According to r2SCAN, SrGa2Se4 [Cccm] has a formation energy of -1.24 eV atom⁻¹.